First-principles data

When AgInSeS (R3m) (1 + 1 superlattice) is calculated with WC, the Debye temperature from elastic constants is 237.3 K. When Ni2Sn3 (P-3m1) is calculated with DFT-PBEsol, the Debye temperature from elastic constants is 206.4 K. We ran PET-OMAD-S (machine-learned potential) on AgAlGaS3Br (Cm) (1/1 SL) and found that its Debye temperature from elastic constants is 240.4 K. We ran DFT-PBEsol on Y2NiRh (Pmma) (1/1 SL) and found that its Debye temperature from elastic constants is 259.9 K. We ran DFT-r2SCAN on PtAuAl (Cmmm) (1/1 SL) and found that its Debye temperature from elastic constants is 176.6 K.